MACE-MPA-0 (machine-learned potential) gives Ag3Ni2 (space group R-3m) a c44 of 33.13 GPa, a Poisson's ratio from the Hill-averaged bulk and shear moduli of 0.337, a longitudinal sound speed in the polycrystalline material of 4.133 km s⁻¹, a speed of sound (shear waves, polycrystal) of 2.048 km s⁻¹ and a Debye temperature derived from elastic moduli of 275.9 K. PET-MAD-S 1.6 (machine-learned potential) gives Cu2ZnY3 (space group P4/mmm) a c44 of 33.28 GPa, a Poisson's ratio from the Hill-averaged bulk and shear moduli of 0.286, a longitudinal sound speed in the polycrystalline material of 4.326 km s⁻¹, a speed of sound (shear waves, polycrystal) of 2.369 km s⁻¹ and a Debye temperature derived from elastic moduli of 283.3 K. DFT-PBEsol predicts that ordered TiSi0.75Ge0.25Se (space group I-42m) has a c44 of 93.22 GPa, a Poisson's ratio from the Hill-averaged bulk and shear moduli of 0.210, a longitudinal sound speed in the polycrystalline material of 6.431 km s⁻¹, a speed of sound (shear waves, polycrystal) of 3.896 km s⁻¹ and a Debye temperature derived from elastic moduli of 509.5 K. PET-MAD-S 1.6 (machine-learned potential) gives Fr2KBiH2F4 (space group I4/mmm) a c44 of 7.32 GPa, a Poisson's ratio from the Hill-averaged bulk and shear moduli of 0.275, a longitudinal sound speed in the polycrystalline material of 2.799 km s⁻¹, a speed of sound (shear waves, polycrystal) of 1.559 km s⁻¹ and a Debye temperature derived from elastic moduli of 182.3 K.